Calculated properties

Task: estimate the HSE06+D3(BJ) result for an O dangling bond (backed by one Si) with F in place of the O near the interface of amorphous SiO2 on monolayer MoS2 (3.4 Å into the amorphous SiO2 from interface 2) (remark: one site in one model; shallow levels aren't counted).
Answer: stable charge across the gap of monolayer MoS2 0.00 e

Q: What does r2SCAN+rVV10 give for a near-interfacial O-DB (backed by 2 Al, H added) in the amorphous Al2O3/1L-MoS2 stack (a-Al2O3 side of interface 1, d = 1.3 Å) (remark: one site in one model; shallow levels aren't counted; a lower structure may be missing)?
A: The stable charge across the gap of monolayer MoS2 is 0.00 e.